CH3CH2CH2CH adsorbed on Ru(10-11)
functional: r2SCAN+rVV10//rev-vdW-DF2
remark: the same calculation in rev-vdW-DF2 missed its lab check; some starts fell apart, so it may be short-lived
formation energy (against CH4(g) and H2(g)): 1.93 eV

Al(CH3)3Cl adsorbed on Mo(321)
functional: rev-vdW-DF2
remark: this method missed its lab check; some starts fell apart, so it may be short-lived
formation energy (against Al(s), CH4(g), HCl(g) and H2(g)): -1.55 eV

oxygen vacancy in amorphous InGaZnO<sub>4</sub> (cooling rate 3 K/ps), mean over 3 sites with 3 In around the O site, Fermi level at the conduction band minimum, against ½O2
functional: HSE06
remark: a learned potential made the glass; not checked against measurements
formation energy (charge +2): 3.47 eV